## a bilayer of GaSe-type GaInS2 (S-Ga-In-S from the bottom) on PtSe2 in AbC AbbA stacking, sites lettered from the bottom, anions in capitals, strained to a common lattice
rev-vdW-DF2 results
remark: not checked against measurements; sensitive to the choice of valence shells
distance from the top atomic plane of the lower layer to the bottom atomic plane of the upper layer: 2.899 Å